rhombohedral MoS2(0001) with a rhombohedral LiPb(11-20) overlayer by r²SCAN+rVV10 => shortest distance across 2.56 Å, interface dipole -0.909 eV
R32 Ni3Se2(10-11) on Ia-3 Gd2O3(110) by r²SCAN+rVV10 => shortest distance across 1.86 Å, interface dipole 1.42 eV
orthorhombic Ag2SO4(001) with a monoclinic MoO2(10-1) overlayer by r²SCAN+rVV10 => shortest distance across 2.19 Å, interface dipole -0.0118 eV
layered LiNbO2(0001) with a rhombohedral Sb(0001) overlayer by r²SCAN+rVV10 => shortest distance across 2.72 Å, interface dipole 2.86 eV
hexagonal InGaO3(0001) with a hexagonal Zr5Al3C(10-10) overlayer by r²SCAN+rVV10 => shortest distance across 1.75 Å, interface dipole 0.537 eV
rhombohedral Ga2O3(0001) with a CsCl-type LiTl(111) overlayer by r²SCAN+rVV10 => shortest distance across 1.93 Å, interface dipole -1.66 eV
perovskite PrScO3(001) with a tetragonal MoSi2(001) overlayer by r²SCAN+rVV10 => shortest distance across 1.70 Å, interface dipole 2.22 eV
hexagonal Mg3BN3(10-12) with a β′-TaRu(110) overlayer by r²SCAN+rVV10 => shortest distance across 1.97 Å, interface dipole 2.38 eV